compound  space group  functional  remark  average electron effective mass [m₀]
ordered Ba0.5Sr1.5MgAsP  #8  r²SCAN  -  0.43
Li3Zr3PdPt2Ga3  Imm2  GGA-PBEsol  doubtful  1.67